Simulation summary

Calculations on a (100) slab of Cd1 O3 V1 (Pnma) (film thickness 14.3 Å) with GGA-PBEsol yield a net magnetization of 0.20 μB/atom.

With HSE06 hybrid DFT, we obtain for Cd1 Cr1 I1 O6 (P312) (remark: not the ground state) a net magnetization of 0.33 μB/atom.

Calculations on the (10-10) surface of RuCoCu (P-3m1) (8.9 Å film) with HSE06 hybrid DFT yield a net magnetization of 1.10 μB/atom.

Calculations on a (110) slab of tetrataenite (FeNi) (film thickness 8.7 Å) with WC yield a net magnetization of 1.71 μB/atom.

With HISS, we obtain for a (001) slab of Co3 Fe2 Ni4 (C2/m) (film thickness 10.5 Å) (remark: doubtful: the run may have ended in a false, metastable or unconverged electronic or spin state) a net magnetization of 1.70 μB/atom.

Calculations on Co5 Fe3 (P3m1) with r2SCAN meta-GGA yield a net magnetization of 2.15 μB/atom.

Calculations on Br1 Cl5 Cs2 K1 Mo1 (I4mm) with GGA-PBEsol yield a net magnetization of 0.30 μB/atom.

With optPBE-vdW, we obtain for a (100) slab of Ni4 Zn1 (I4/m) (film thickness 8.3 Å) a net magnetization of 0.35 μB/atom.

With PBEsol+SOC, we obtain for Cs2MgMnF6 (P4/mmm) a net magnetization of 0.50 μB/atom.

With GGA-PBEsol, we obtain for ThCr2Si2-type SmCo2Si2 a net magnetization of 1.14 μB/atom.

With GGA-PBEsol, we obtain for a (110) slab of Ga2 O7 V2 (C2/m) (film thickness 14.6 Å) a net magnetization of 0.18 μB/atom.

Calculations on F6 Fr1 Ru1 (R-3m) with r2SCAN+D3(BJ) yield a net magnetization of 0.38 μB/atom.

With GGA-PBEsol, we obtain for a (110) slab of Mg3 Rh4 V1 (P4/mmm) (film thickness 8.6 Å) a net magnetization of 0.00 μB/atom.

With PBEsol+SOC, we obtain for Pu1 Rh9 Ta2 (P-3m1) a net magnetization of 0.24 μB/atom.

With HSE06 hybrid DFT, we obtain for a thin (110)-oriented layer of Cr1 Nb1 Ru1 Ta1 (thickness ≈ 11 Å, V substituted for the outermost Cr) a net magnetization of 0.24 μB/atom.

Calculations on the (110) surface of Ni2Ge3O8 (C2/m) (9.8 Å film) with HSE06 hybrid DFT yield a net magnetization of 0.31 μB/atom.

Calculations on a (100) slab of Cu2 Ge2 U1 (I4/mmm) (film thickness 6.0 Å) with GGA-PBEsol yield a net magnetization of 0.57 μB/atom.

With DFT-LDA, we obtain for a (100) slab of Ca1 Mn1 Ni1 P2 (I-4m2) (film thickness 7.5 Å) a net magnetization of 0.24 μB/atom.

With r2SCAN meta-GGA, we obtain for a (100) slab of Co3 Ni1 (I4/mmm) (film thickness 5.2 Å) a net magnetization of 1.68 μB/atom.

With TASK, we obtain for NpOSe (P4/nmm) a net magnetization of 1.00 μB/atom.

Calculations on Ba3 Ni2 O6 (I4/mmm) with HSE06 hybrid DFT yield a net magnetization of 0.18 μB/atom.

Calculations on a (110) slab of Al1 Mn1 Pt1 Ti1 (F-43m) (film thickness 4.2 Å) with GGA-PBEsol (remark: doubtful) yield a net magnetization of 0.48 μB/atom.

With r2SCAN meta-GGA, we obtain for a (110) slab of Cl6 Fe1 Fr2 Na1 (Fm-3m) (film thickness 7.3 Å) a net magnetization of 0.50 μB/atom.

With HSE06 hybrid DFT, we obtain for a (100) slab of Mn1 W4 (I4/m) (film thickness 6.9 Å) a net magnetization of 0.69 μB/atom.